First-principles data

Hg5MgS2Te4 (space group P3m1, no. 156) by DFT (r2SCAN) => volume 31.9 Å³ per atom
Pb5SeTe4 (space group C2/m), +1% biaxial strain in the (010) plane by DFT (PBEsol) => computed smallest direct gap 0.573 eV
PtHf3Se8 (space group P-3m1, no. 164), -1.6% biaxial strain in the (0001) plane by r2SCAN+D3(BJ) (remark: without LO-TO splitting) => highest zone-center phonon 243 cm⁻¹
BiAl2SbTe4 (space group P2/m, no. 10) by DFT (LDA) => volume 26.8 Å³ per atom
TlCdKCl6 (space group P312, no. 149) by hybrid DFT (HSE06) => volume 31.1 Å³ per atom
ordered Mg0.5Cd0.5S0.5Se0.5 (space group P3m1, no. 156), at 4 GPa by DFT (PBEsol) => lowest optical phonon at the zone centre (negative if imaginary) 42.13 cm⁻¹, mean lattice thermal conductivity at 300 K 4.258 W/(m K), lattice thermal conductivity across the c axis at 300 K 4.842 W/(m K), lattice thermal conductivity along the c axis at 300 K 3.091 W/(m K), mean lattice thermal conductivity at 300 K with a single isotope of each element 4.322 W/(m K)
Zr2Ir3Cd2 (space group R-3m), +2.4% uniaxial strain along [1-100] by DFT (r2SCAN) => volume 19.0 Å³ per atom
LiMgCa (space group I4mm, no. 107) by hybrid DFT (HSE06) => volume 27.9 Å³ per atom
CsH2I (space group Pmmn, no. 59) by optB88-vdW => formation energy -0.94 eV per atom
ordered CuGa2AsSe0.5S1.5 (space group C2, no. 5) by MVS => hole mass (harmonic mean over directions) 0.443 m_e
AlCdSbS (space group R3m, no. 160) by DFT (r2SCAN) => volume 27.4 Å³ per atom
BiSbV2O8 (space group P2, no. 3) by DFT (PBEsol) => bulk modulus 17 GPa
Cu2PrB2 (space group Fmmm, no. 69) by DFT (r2SCAN) => magnetic moment 0.38 μB per atom
SnZr3SSe7 (space group P3m1) by r2SCAN+D3(BJ) (remark: without LO-TO splitting) => highest zone-center phonon 314 cm⁻¹
Co4FeZr (space group F-43m, no. 216) by DFT (PBEsol) => formation energy -0.18 eV per atom
Nb2Ta2Zr (space group C2/m, no. 12) by DFT (LDA) => volume 17.9 Å³ per atom